At the r²SCAN+rVV10 level, tetrakis(dimethylamido)hafnium adsorbed on NH2/OH/NH-terminated amorphous Si2N2O (1.7, 3.4 and 3.4 groups/nm², respectively) (surface cell area 1.18 nm²) (remark: crowded by its periodic images; one patch of a glass that a learned potential made; the adsorbed molecule has a nearly broken bond; the slab has a lower form) shows a d_min(N_molecule–Si_surface) of 1.85 Å, a d_min(Hf_molecule–N_surface) of 2.29 Å, a d_min(N_molecule–H_surface) of 1.61 Å, a maximum Hf-N bond elongation upon adsorption of 21 % and a Bader net charge of the adsorbate of 0.03 e. According to r²SCAN+rVV10, aniline adsorbed on dried amorphous SiO2, with strained, exposed Si and 1.4 free OH per nm² (1.45 nm² cell) (remark: one patch of a glass that a learned potential made; the slab has a lower form) has a d_min(N_molecule–Si_surface) of 1.92 Å, a d_min(H_molecule–O_surface) of 2.27 Å, a maximum N-C bond elongation upon adsorption of 5 % and a Bader net charge of the adsorbate of 0.08 e.